Calculated properties

crystal  symmetry  system  functional  remark  result
cubic Ag3TlHfS4  P-43m  -  PBEsol  -  hole effective mass (harmonic mean over directions) 0.740 m0; Hill shear modulus 5.81 GPa; E_VRH 16.65 GPa; elastic stiffness coefficient c11 67.12 GPa; elastic stiffness coefficient c12 29.20 GPa
triclinic C8H14O4  P1  -  r2SCAN+D3(BJ)  doubtful  hole effective mass (harmonic mean over directions) 3.893 m0
rhombohedral GeBiSe3  R-3  -  optPBE-vdW  -  hole effective mass (harmonic mean over directions) 0.335 m0
tetragonal SrSnO3  I4/mcm  -2.4% uniaxial strain along [110]  PBEsol  doubtful  hole effective mass (harmonic mean over directions) 1.559 m0